Calculated properties

compound  space group  theory  calculated least direct gap [eV]
Cs2SrCdBiAs  Pmc21  DFT-HSE06  0.81